{"formula": "monoclinic HfO2", "sg": "P21/c", "case": "interstitial Ir, net spin 1 μB at charge +2 and 0 μB at charge +1", "xc": "DD-r²SCAN", "remark": "such values missed their lab check", "emission width at 0 K (electron capture at charge +2) [eV]": 0.51}
{"formula": "Si(100)-(2×1), with one H on each dimer atom", "case": "etch step (*Si)2(*SiH)SiCl + HF(g) → (*Si)2SiClF + *SiH2 (HF breaking the Si-Si dimer bond), 1.18 nm² cell", "xc": "transition-state theory on HSE06-D3(BJ)//r²SCAN+rVV10", "remark": "r2SCAN+rVV10 missed its lab check on barriers", "log10 of the rate of crossing the barrier in s⁻¹ (from the gas at 1 Torr, per free site, 25 °C)": -20.7, "log10 of the rate of crossing the barrier in s⁻¹ (from the gas at 1 Torr, per free site, 250 °C)": -10.5, "log10 of the rate of crossing the barrier in s⁻¹ (from the gas at 1 Torr, per free site, 600 °C)": -4.9, "log10 of the rate constant of crossing the barrier in s⁻¹ (from the adsorbed state, 25 °C)": -15.6, "log10 of the rate constant of crossing the barrier in s⁻¹ (from the adsorbed state, 250 °C)": -3.5, "log10 of the rate constant of crossing the barrier in s⁻¹ (from the adsorbed state, 600 °C)": 2.9}
{"formula": "thermal ALD of Ni2Si on Ni-terminated δ-Ni2Si(100) (axes b < a < c) from NiCp(NO), then SiH4, then H2", "case": "doses: 10 Pa for 2 s then 100 Pa for 10 s then 100 Pa for 10 s, with 5 s purges", "xc": "a mean-field microkinetic model on rev-vdW-DF2 (worse than guessing on published processes)", "remark": "this model missed its lab check; the precursor already loosens a ligand as it lands; the model has no sink for the precursor's carbon, so any that stays limits growth; saturation is unsure, as dense layers rebuild the surface; self-limited growth, off the film's composition, with solid SiC favoured", "net Ni growth per cycle (200 °C) [atoms/nm²]": 6.9, "net Si growth per cycle (200 °C) [atoms/nm²]": 14, "net Ni growth per cycle (300 °C) [atoms/nm²]": 6.8, "net Si growth per cycle (300 °C) [atoms/nm²]": 14}
{"formula": "aqueous cleavage of the In-N bond of In(OH)2(H2O)-NHIn(OH)2(H2O) (a cluster model of InN) by H2O2 (keeping its O-O bond)", "case": "extra explicit waters: 3, etchant: 1 M, path: new group binds to the metal first", "xc": "r²SCAN-D4/SMD//B3LYP-D4", "remark": "this method missed its lab check; the change with temperature is unreliable; the metal has fewer neighbors than in many solids, so may react far more easily than its film; the metal may hold too few waters; ωB97M-V's barriers on metals are below measured ones; forms with a further bridge, which can be much lower, were left out", "log10 of the Eyring rate per bond in s⁻¹ (80 °C, 1 mol/L of etchant)": 3.3}
{"formula": "the gas-phase dissociative electron attachment e⁻ + AuCl(CO) → Au(CO)⁻ + Cl", "xc": "r²SCAN-D4//ωB97X-D3(BJ)", "remark": "not checked against measurements", "thermochemical threshold energy at 0 K [eV]": 3.18}
{"formula": "densified amorphous SiO2", "case": "one HCl molecule, at one cell's lowest site, centred 2.38 Å from the nearest atom of the undisturbed glass, closest contact H to O 1.89 Å", "xc": "PBE0-D3(BJ) on r²SCAN+rVV10 geometries", "remark": "not checked against measurements; the glass is a bond-switching model; for the intact gas, which may also react with the glass", "solution energy (from the free gas, negative if bound) [eV]": 0.27}
{"formula": "pseudomorphic Os on Ta(100)", "xc": "r²SCAN+rVV10", "remark": "this method missed its lab check on wetting", "energy per atom to add monolayer 1 from the unstrained bulk metal (negative if it wets) [eV]": -0.33, "energy per atom to add monolayer 2 from the unstrained bulk metal [eV]": 1.10, "energy per atom to add monolayer 3 from the unstrained bulk metal [eV]": 0.95, "change in surface energy from the first monolayer, against the bulk metal [J/m²]": -0.49, "binding energy per atom of the first monolayer against free atoms (positive if bound) [eV]": 8.89, "energy per atom to bury the first monolayer under the substrate's top layer [eV]": -0.03}
{"formula": "a-InGaZnO4 obtained at a quenching rate of 3 K ps⁻¹", "case": "O atom (bonded to 1 In, 1 Ga and 2 Zn at 1.90 to 2.15 Å), non-defective cell, melt-quench realization 8", "xc": "LAK on r²SCAN geometries", "remark": "such values missed their lab check; a learned potential made the glass", "quadrupole coupling C_Q of ¹⁷O [MHz]": 2.88}
{"formula": "adsorbed CN on the Al/Sc-terminated (111) surface of Al3Sc", "case": "1.16 nm² of surface per periodic cell", "xc": "r²SCAN+rVV10//rev-vdW-DF2", "remark": "not checked against measurements; the surface itself rearranges; may be far too high, as forms that rebuild the surface were set aside", "mean formation energy per adsorbate (6.9 per nm², against CH4(g), NH3(g) and H2(g)) [eV]": 2.40, "mean formation energy per adsorbate (7.7 per nm², against CH4(g), NH3(g) and H2(g)) [eV]": 2.47, "mean formation energy per adsorbate (8.6 per nm², against CH4(g), NH3(g) and H2(g)) [eV]": 2.54}
{"formula": "Zn-Si co-doped wurtzite AlN with 25% Zn and 25% Si on the cation sites", "case": "unstressed, disorder represented by a single Al24Zn12Si12N48 quasirandom cell", "xc": "r²SCAN+rVV10", "static permittivity perpendicular to c (at fixed strain)": 8.91, "static permittivity along c (at fixed strain)": 9.86}
{"formula": "Pt(111) with 3.7 O/nm² on the terrace", "case": "etch step *PtO + *O → PtO2(g) (the Pt is an adatom, and takes O from the terrace), simulation cell with a 1.07 nm² cross-section parallel to the surface", "xc": "RPBE//r²SCAN+rVV10", "remark": "not checked against measurements; its electronic state is in doubt", "reaction energy (to the separated products) [eV]": 0.08}
{"formula": "Al(CH3)2Cl2(ads) → Al(CH3)2Cl(ads) + Cl(ads) on Al-terminated RuAl(100)", "xc": "rev-vdW-DF2", "remark": "this method missed its lab check", "activation barrier from the adsorbed reactant [eV]": 0.04}
{"formula": "an isolated pair of neutral Ru and In atoms", "case": "lowest electronic state found, relative to the separate atoms", "xc": "scalar-relativistic PBE0", "remark": "not checked against measurements", "interaction energy (1.4 Å apart) [eV]": 42.85, "interaction energy (1.5 Å apart) [eV]": 27.82, "interaction energy (1.6 Å apart) [eV]": 17.80, "interaction energy (1.8 Å apart) [eV]": 6.333, "interaction energy (2 Å apart) [eV]": 1.277, "interaction energy (2.2 Å apart) [eV]": -0.772}
{"formula": "PhEt adsorbed on Ru(0001)", "case": "PhEt: ethylbenzene", "xc": "detailed balance with unit sticking on rev-vdW-DF2", "remark": "this method missed its lab check on binding energies", "log10 of the desorption rate constant in s⁻¹ (200 °C)": -9.9, "log10 of the desorption rate constant in s⁻¹ (300 °C)": -5.0, "log10 of the desorption rate constant in s⁻¹ (400 °C)": -1.6}
{"formula": "gaseous GeF(dmamp)", "case": "name: (1-dimethylamino-2-methyl-2-propoxo)fluorogermanium", "xc": "B2GP-PLYP-D3(BJ)//ωB97X-D3(BJ)", "remark": "not checked against measurements; the ion is at best metastable; a dipole-bound anion wouldn't show in this basis", "adiabatic electron affinity (the anion is rearranged) [eV]": -0.24}
{"formula": "amorphous In-Ga-Zn oxide (In:Ga:Zn = 1:3:6)", "case": "O atom (neighbours Ga at 1.90 Å (which has 3 O), Zn at 2.00 Å (4 O), Zn at 2.04 Å (5 O), Zn at 2.04 Å (4 O); 2.76 Å from the defect) at an O vacancy (charge +1; the missing O was bonded to 1 Ga and 3 Zn; nearest metals Ga at 1.6 Å, Zn at 2.0 Å, Zn at 2.0 Å, Zn at 2.6 Å and Zn at 3.5 Å)", "xc": "HSE06 on r²SCAN geometries", "remark": "a learned potential made the glass; this form is never the stable one in HSE06", "net s spin on the atom (in its PAW sphere) [electrons]": 0.005, "net p spin on the atom (in its PAW sphere) [electrons]": 0.045}
{"formula": "an extra Tl atom in hydrogenated amorphous silicon nitride (SiN:H) with 20% H", "case": "charge +3, mean over cells' lowest sites", "xc": "r2SCAN", "remark": "this method missed its lab check; the glass is a bond-switching model; the guest binds to a flaw of the glass in some cells", "distance from Tl to its nearest atom [Å]": 2.72}
{"formula": "gas-phase reaction InH2(iBu) → InH + isobutane", "xc": "transition-state theory on CCSD(T)//PBE0-D3(BJ)", "remark": "not checked against measurements", "log10 of the high-pressure rate constant in s⁻¹ (200 °C)": -9.2, "log10 of the high-pressure rate constant in s⁻¹ (300 °C)": -5.3, "log10 of the high-pressure rate constant in s⁻¹ (400 °C)": -2.5}
{"formula": "CsCl-type IrAl(110)/7.9 Cl atoms per nm²/CsCl-type IrAl(110) junction", "case": "written bottom/top, parallel close-packed rows", "xc": "PBEsol+SOC + Landauer transport", "remark": "the same calculation in r2SCAN missed its lab check on sharp joins of pure metals; an idealized interface", "specific resistance [fΩ m²]": 10.8, "mean electron reflection probability [%]": 76.4, "Landauer conductance per area [×10¹⁵ S/m²]": 0.07101}
{"formula": "one H2 molecule on free-standing monolayer 1H-MoS2 with two S vacancies, one in each face and as close as they can be", "case": "at the transition state for passing through", "xc": "r²SCAN+rVV10", "remark": "the gas bonds to the opening on its way, and may stay there; the molecule splits and forms again on the way; the molecule can also react with the sheet", "distance of its centre of mass from the sheet's mid-plane [Å]": 2.05, "lateral distance of its centre of mass from the defect's centre [Å]": 0.67, "acute angle between the molecule's axis and the sheet's normal [degrees]": 58, "Bader charge of the molecule [e]": -0.05, "shortest distance from the molecule's H to the sheet's Mo [Å]": 2.14, "H-H bond length in the molecule [Å]": 0.782}
{"formula": "α-AlF3", "sg": "R-3c", "case": "Ni on Al's site", "xc": "DD-RSH-CAM", "distance from the Ni atom to its nearest neighbour, F (charge +1) [Å]": 1.72, "displacement of the Ni atom from the lattice site (charge +1) [Å]": 0.00, "distance from the Ni atom to its nearest neighbour, F (charge 0) [Å]": 1.84, "displacement of the Ni atom from the lattice site (charge 0) [Å]": 0.00, "distance from the Ni atom to its nearest neighbour, F (charge -1) [Å]": 1.93, "displacement of the Ni atom from the lattice site (charge -1) [Å]": 0.00}
{"formula": "a shorted capacitor of polar (Pca21) Hf0.5Zr0.5O2 (001) between W(110) electrodes", "case": "8 cation planes thick, ordered alloy, bcc W strained to fit the film, abrupt single-domain model, polarization counted from cubic fluorite, with 1/2 N added for each outermost cation at its top interface, polarized away from the top interface", "xc": "r²SCAN+rVV10", "remark": "not checked against measurements", "out-of-plane zero-field polarization of the structure in the film's middle (counted from cubic fluorite) [μC/cm²]": 57.1, "electric displacement field in the film's middle [μC/cm²]": 57.4, "out-of-plane strain in the film's middle (relative to the bulk at the same in-plane lattice) [%]": -0.2, "mean out-of-plane polar cation-anion offset in the bulk [Å]": 0.29}
{"formula": "180° wall with an (100) wall plane in the polar o-phase (Pca2_1) of ZrO2", "case": "with the tetragonal pattern kept and the polar layers in register", "xc": "r2SCAN", "remark": "not checked against measurements", "wall energy [mJ/m²]": 189.7, "barrier for the whole wall to move one step (with oxygen crossing the cation plane) [mJ/m²]": 849.3, "change in polarization across the wall (with oxygen crossing the cation plane) [μC/cm²]": 135.9}
{"formula": "bare Co(0001)", "case": "reaction [C5H14NSi]* + MoO2Cl2 → Cl* + [C5H14NSi]MoO2Cl* at a full inhibitor layer of (dimethylamino)trimethylsilane (bound by SiMe3(NMe2) → SiC5H14N* + ½ H2; 2.0 per nm²), 1.47 nm² cell, gas at 10 Pa", "xc": "transition-state theory on optB88-vdW//r²SCAN+rVV10", "remark": "not checked against measurements; an upper limit; other bonds change too; with estimated vibrations", "log10 of the net rate per site in s⁻¹, ignoring competing reactions (250 °C)": 4.2, "log10 of the net rate per site in s⁻¹, ignoring competing reactions (400 °C)": 4.2, "log10 of the net rate per site in s⁻¹, ignoring competing reactions (550 °C)": 4.1}
{"formula": "amorphous In-Zn mixed oxide with a molar In-to-Zn ratio of 1:1", "case": "In atom (bonded to 6 O; 3.89 Å from the defect) at an O vacancy (charge 0; the missing O was bonded to 1 In and 3 Zn; nearest metals In at 1.7 Å, Zn at 1.7 Å, Zn at 1.7 Å, Zn at 2.6 Å and Zn at 3.3 Å)", "xc": "r2SCAN", "remark": "not checked against measurements; a learned potential made the glass; with the core hole its sign may differ", "initial-state In 1s binding-energy shift (relative to its element's mean in the defect-free film) [eV]": -0.48, "initial-state In 1s binding-energy shift (relative to the same atom without the defect) [eV]": -0.10}
{"formula": "hydroxylated (0001) surface of wurtzite ZnO with 5.6 bridging OH groups per nm²", "case": "reaction O-H* + HfCl4 → O-HfCl3* + HCl, cell footprint 1.08 nm²", "xc": "ωB97M-V//r²SCAN+rVV10", "remark": "not checked against measurements; other bonds change too; the polar slab has an unscreened field", "reaction energy (from the separated reactants to the adsorbed products) [eV]": -2.87, "reaction energy (from the separated reactants to the separated products) [eV]": -2.24, "desorption energy of the gaseous product [eV]": 0.63}
{"formula": "In-Ga-Zn oxide (amorphous, 1:1:4 metal atomic ratio)", "case": "Zn atom (bonded to 4 O at 1.90 to 2.05 Å), non-defective cell, melt-quench realization 4", "xc": "HSE06 on r²SCAN geometries", "remark": "such values missed their lab check; a learned potential made the glass", "quadrupole coupling C_Q of ⁶⁷Zn [MHz]": 18.9}
{"formula": "Σ39 (752)[-111] symmetric tilt grain boundary in fcc Rh", "xc": "r2SCAN", "remark": "not checked against measurements", "work of separation [J/m²]": 3.81}
{"formula": "the gas-phase reaction InHF2 → InF2 + H", "xc": "a collision-limit estimate on r²SCAN-D4//PBE0-D3(BJ)", "remark": "not checked against measurements", "log10 of an upper bound on the high-pressure rate constant in s⁻¹ (200 °C)": -13.9, "log10 of an upper bound on the high-pressure rate constant in s⁻¹ (300 °C)": -8.6, "log10 of an upper bound on the high-pressure rate constant in s⁻¹ (400 °C)": -4.9}
{"formula": "TS of the silylation NbF5(g) + Si2Cl6(g) → Nb(SiCl3)F4(g) + SiCl3F(g)", "case": "on the S = 0 spin surface", "xc": "ωB97X-D3(BJ)", "magnitude of the imaginary frequency [cm-1]": 117, "Nb-Cl distance (additional bond between the two reactants) [Å]": 2.58, "Nb-Cl Mayer bond order (additional bond between the two reactants)": 0.54, "total Hirshfeld charge on the first reactant's atoms [e]": 0.09}
{"formula": "an isolated pair of neutral Ga and Ru atoms", "case": "lowest electronic state found, the interaction energy over the bare nuclei's repulsion", "xc": "scalar-relativistic r²SCAN", "remark": "not checked against measurements", "screening function (1.3 Å apart)": 0.00236, "screening function (1.4 Å apart)": 0.00157, "screening function (1.5 Å apart)": 0.000983, "screening function (1.6 Å apart)": 0.000561, "screening function (1.8 Å apart)": 6.51e-05, "screening function (2 Å apart)": -0.000156}
{"formula": "InN(0001) surface with spectator H adatoms away from the reaction site", "case": "reaction NH2* + H* → NH* + H2(g) (elimination from an adsorbed fragment; the group's H leaves with the other site's H) at two neighbouring top atoms (In-NH2 and In-H), θ(H) = 3/4, in-plane cell area 1.30 nm²", "xc": "HSE06-D3(BJ)//r²SCAN+rVV10", "remark": "not checked against measurements; the surface rearranged as it relaxed", "reaction energy (to the separated products) [eV]": 1.40, "reaction energy (to the adsorbed products, before desorption) [eV]": 1.27, "desorption energy of the gaseous product [eV]": 0.13}